| crystal | space group | system | method | remark | result | measured |
|---|---|---|---|---|---|---|
| ReTe2 | - | sheet | DFT-LDA | - | ionization potential 4.85 eV | - |
| MgPt2Ga | I4/mmm | Cd substituting for Mg, 1 in 8 | GGA-PBEsol | - | density of states within about 0.4 eV of the Fermi level 0.252 states/eV per atom | - |
| MgTiCu4In2 | P4/mmm, No. 123 | Pd replacing Cu, 1 in 16 | r²SCAN | - | substitution energy -1.09 eV | - |
| rhombohedral bismuth ferrite | - | Pt replacing Bi, 1 in 8 | r²SCAN | - | lattice constant a 5.531 Å; lattice constant c 13.86 Å; mean distance from the doped site to its 6 nearest neighbours 2.159 Å | - |
| WRh3 | P63/mmc | Cr substituting for W, 1 in 6 | GGA-PBEsol | - | substitution energy 0.81 eV | - |
| (110)-oriented ZrTi2C3 surface | I4/mmm, No. 139 | 4.4 Å film | r²SCAN | - | mean distance to the nearest neighbour 2.103 Å; distance between the film's outermost nuclei 2.314 Å; shortest distance between two atoms 2.032 Å | - |
| Ti12AgZn3 | P4/mmm | neutral Ti vacancy (site 4 of 5), 32-atom cell | r²SCAN+SOC | - | density of states within about 0.4 eV of the Fermi level 1.287 states/eV per atom | - |
| Sr2CaMg3 | P4/mmm, No. 123 | - | GGA-PBEsol | without LO-TO splitting | highest zone-center phonon frequency 190 cm⁻¹ | - |
| (11-20)-oriented BaCeN2 surface | P63/mmc, No. 194 | 3.6 Å film | r²SCAN | - | ionization potential 1.81 eV | - |
| (010)-oriented RbSr2TaO5 surface | Immm, No. 71 | 6.2 Å film | r²SCAN | - | ionization potential 4.87 eV | - |
| (10-11)-oriented Au2AgZn4 surface | R-3m, No. 166 | 7.4 Å film | GGA-PBEsol | - | density of states within about 0.2 eV of the Fermi level 0.327 states/eV per atom | - |
| AlNi6Cu | P4/mmm | - | GGA-PBEsol | - | density of states within about 0.4 eV of the Fermi level 1.199 states/eV per atom; spin polarisation near the Fermi level -32.11 %; largest spin moment on one atom 0.471 μB | - |
| BaCo6As4 | I4/mmm, No. 139 | Ga replacing As (4-fold site), 1 in 16 | r²SCAN | - | lattice constant a 3.796 Å; lattice constant c 23.78 Å; mean distance from the doped site to its 4 nearest neighbours 2.320 Å; change in volume per atom 0.125 % | - |
| La2MoO6 | I41/acd, No. 142 | Ru replacing Mo, 1 in 4 | vdW-DF2 | doubtful: it includes the strain energy of another functional's geometry | substitution energy 5.56 eV | - |
| BaMg2P2 | I4/mmm, No. 139 | - | optB88-vdW | - | computed widest gap near the Fermi level 0.814 eV; computed gap between filled and empty levels 0.814 eV | - |
| In5GaSe3S3 | P3m1, No. 156 | Pb replacing Ga, 1 in 4 | SOGGA | doubtful: the moment doesn't fit the electron count, so bands are partly filled on this k-mesh | net spin moment of the cell 0.653 μB; largest spin moment on one atom 0.080 μB | - |
| (110)-oriented Ir4CoAl5 surface | P4/mmm, No. 123 | 8.4 Å film | BEEF-vdW | doubtful | largest spin moment on one atom 0.379 μB | - |
| baddeleyite-type titanium dioxide | P21/c, No. 14 | - | HSE | - | computed widest gap near the Fermi level 3.793 eV; computed gap between filled and empty levels 3.793 eV | TiO2 (phase not stated): band gap = 3.2 eV (bulk) |
| (100)-oriented Hf2Ni2Sn surface | P42/mnm, No. 136 | 7.0 Å film | r²SCAN | - | mean distance to the nearest neighbour 2.559 Å; distance between the film's outermost nuclei 5.663 Å; shortest distance between two atoms 2.481 Å | - |
| (11-20)-oriented Ag4Al3 surface | R3m, No. 160 | 7.3 Å film | r²SCAN | - | work function 4.29 eV | - |
| RhPd2Cu5 | Fmmm, No. 69 | Zn replacing Rh, 1 in 4 | PBEsol+DMFT | - | largest lasting moment of a d shell in the paramagnet 0.207 μB; largest instantaneous moment of a d shell 1.125 μB | - |
| Ba4SiGe | R-3m | (11-20) surface, 11.1 Å film | r²SCAN+D3(BJ)-ATM | - | ionization potential 2.34 eV | - |
| RuCuO4 | Pnc2, No. 30 | neutral Cu on the Ru site, 24-atom cell | PBEsol+DMFT | - | largest lasting moment of a d shell in the paramagnet 0.295 μB; largest instantaneous moment of a d shell 1.756 μB | - |
| ordered Mg0.25Zn0.75S0.25Te0.75 | Pm, No. 6 | I replacing Te (next to 2 Mg and 2 Zn), 1 in 12 | r²SCAN | - | lattice constant a 7.370 Å; lattice constant b 4.264 Å; lattice constant c 7.445 Å; mean distance from the doped site to its 4 nearest neighbours 2.981 Å; change in volume per atom 1.142 % | - |